{"formula": "Ag–Cd pair (neutral atoms, isolated)", "case": "lowest electronic state found, relative to the separate atoms", "xc": "scalar-relativistic ωB97M-V", "remark": "not checked against measurements", "interaction energy (1.4 Å apart) [eV]": 48.16, "interaction energy (1.5 Å apart) [eV]": 31.19, "interaction energy (1.6 Å apart) [eV]": 20.09, "interaction energy (1.8 Å apart) [eV]": 8.084, "interaction energy (2 Å apart) [eV]": 2.939, "interaction energy (2.2 Å apart) [eV]": 0.769}
{"formula": "Zn–Ga pair (neutral atoms, isolated)", "case": "lowest electronic state found, relative to the separate atoms", "xc": "scalar-relativistic MP2", "remark": "not checked against measurements", "interaction energy (2.4 Å apart) [eV]": -0.168}